First-principles data

At the optB86b-vdW level, Al3AsSb2 [I-4m2] ((001)-plane biaxial strain: -1.2%) shows a strain energy E_s of 2.184 meV/atom and an average in-plane stress (σ_xx + σ_yy)/2 (tensile > 0) of -1.070 GPa.